| Compound | System | Functional | Remark | Onset of the O K-edge absorption (where the cross-section reaches 0.25 Mb) [eV] | Centroid of the O K-edge absorption (over 528 to 548 eV) [eV] | Peak energy of the O K-edge absorption (1st of 3 peaks) [eV] | Peak energy of the O K-edge absorption (2nd of 3 peaks) [eV] | Peak energy of the O K-edge absorption (3rd of 3 peaks) [eV] |
|---|---|---|---|---|---|---|---|---|
| low-density amorphous InGaZnO4 (5.53 g/cm³) | O atom (neighbours Ga at 1.86 Å (which has 4 O), In at 2.20 Å (6 O), In at 2.22 Å (5 O), In at 2.29 Å (5 O)), non-defective cell, melt-quench realization 1, spectrum broadened by 1 eV, photon energies calibrated using the experimental ZnO peak | r2SCAN with a full core hole | such values missed their lab check; a learned potential made the glass | 531.97 | 538.55 | 533.6 | 537.4 | 539.4 |